Crystal; Space group; System; lab value; Theory; Result
orthorhombic SiO2; Imma, no. 74; +0.8% biaxial strain in the (100) plane; SiO2 (amorphous): electron mass 0.5 m_e (film, tunnelling effective mass, thermally grown thin oxide, Fowler-Nordheim tunnelling); r2SCAN; conduction-band effective mass 0.62 m0
rhombohedral ReMnPt4Ga2; R-3m, no. 166; -; -; r2SCAN; net magnetic moment μ 0.80 Bohr magnetons per atom
CuBiF4; R-3m; -; -; LAK; computed band gap 1.00 eV
rhombohedral NiPt; R-3m, no. 166; +1% biaxial strain in the (0001) plane; -; PBE; average volume per atom 13.7 Å3/atom